DFT results

InGaZnO<sub>4</sub> (amorphous), O atom (bonded to 2 In and 2 Zn; 3.48 Å from the defect) at interstitial H (charge +1; as a hydroxyl; nearest metals Zn at 2.3 Å, In at 2.5 Å, In at 2.6 Å, Ga at 2.8 Å and Zn at 3.0 Å) by LAK on r2SCAN geometries (remark: such values missed their lab check; a learned potential made the glass) => NQCC C_Q for ¹⁷O -3.38 MHz